Simulation summary

crystal & space group & system & functional & remark & result \\
\hline
Cu & Fm-3m & $\mathrm{Mo_{Cu}}$ & r²SCAN & not checked against measurements & solution energy of Mo relative to bulk Mo 1.91 eV \\
HCl adsorbate on the Co/Si-terminated CoSi(100) facet & - & - & optB88-vdW//rev-vdW-DF2 & the same calculation in rev-vdW-DF2 missed its lab check on binding energies & adsorption free energy in the harmonic approximation at 200 °C and 10 Pa 0.55 eV; adsorption free energy in the harmonic approximation at 300 °C and 10 Pa 0.76 eV; adsorption free energy in the harmonic approximation at 400 °C and 10 Pa 0.96 eV \\
interstitial O$_{2}$ in a-InGaZnO with In:Ga:Zn = 2:1:3 & - & at a site beside a void where it rests at charge 0 as a triplet O2 molecule, with O bonded to Zn at 2.29 Å, and O bonded to In at 2.55 Å & HSE & a learned potential made the glass; not checked against measurements, and a related check on crystals missed; one site in one model & trap depth E$_{c}$ − E$_{t}$ (−/0) 1.11 eV \\
gas-phase negative ion formation via e⁻ + PtOCl → PtCl⁻ + O & - & - & r2SCAN-D4//ωB97X-D3(BJ) & not checked against measurements; a ground state's spin is unsure & thermochemical onset at 0 K 2.37 eV \\
bilayer van der Waals heterostructure of HfS$_{2}$ on GaS with parallel AbbA CaB stacking & - & atomic planes listed from the bottom, A/B/C for anions, layers strained to share one in-plane unit cell & rev-vdW-DF2 & not checked against measurements; sensitive to the choice of valence shells & energy measured from the AbbA BcA stacking sequence 11.63 meV per unit cell; interlayer distance between facing atomic planes 3.098 Å \\
RuAl & Pm-3m & randomly placed Cu atoms on Ru sites, 2.8 per 100 lattice sites, or 6% of the Ru sites, atoms at rest, averaged over directions & PBEsol + Kubo-Greenwood & not checked against measurements & ρ$_{0}$ 11.8 μΩ cm; ρ$_{res}$/c (c = defect concentration) 4.2 μΩ cm per % of sites \\
O-site vacancy in the amorphous phase of InGaZnO$_{4}$ & - & structure 7, 168 atoms per cell & r²SCAN & a learned potential made the glass; not checked against measurements & average site energy over all O sites, referenced to the lowest-energy configuration found, q = +2, local relaxation only 1.74 eV; standard deviation of the energy over all O sites at charge +2, each only locally relaxed 0.70 eV \\
the reaction CH3NH* → CH3* + NH* on Mo(111) & - & - & rev-vdW-DF2 & - & stretched C-N bond length in the TS geometry (bond breaking) 2.02 Å; magnitude of the imaginary vibrational wavenumber at the saddle point, slab kept rigid 504 cm-1; net Bader charge of the adsorbate at the transition state -0.85 e; zero-point vibrational energy correction to the forward reaction barrier -0.16 eV \\